BeCdHgSe<sub>3</sub> in P3m1, Ga<sub>Be</sub> center, 1 in 4 | r2SCAN+D3(BJ) (remark: doubtful: the moment doesn't fit the electron count, so bands are partly filled on this k-mesh) | total magnetic moment per cell: 0.667 μB | largest local magnetic moment (spin contribution): 0.146 μB
lithium chloride in Immm, S<sub>Cl</sub> center, under +1.5% of biaxial strain in the (110) plane, 1 in 27 | r2SCAN+rVV10 | total magnetic moment per cell: 1 μB | largest local magnetic moment (spin contribution): 0.563 μB